According to HSE06-D3(BJ)//r2SCAN+rVV10, the reaction Hf* + 4 F* + 3 HCOOH(g) → Hf vacancy + HfF(HCOO)3(g) + 3 HF(g) at a top Hf atom (originally bonded to already come out onto the surface, 6.3 Å from its site, and has 6 F) on fluorinated (-111) surface of monoclinic HfO2 with 18.3 F atoms per nm² (after surface restructuring, in a cell of 1.31 nm²) (remark: r2SCAN+rVV10 missed its lab check on which materials etch; the surface has many rebuilt forms, and lower ones may exist; the surface is metastable, as it has a lower form) has a ΔE_rxn per atom removed (overall reaction) of 3.12 eV.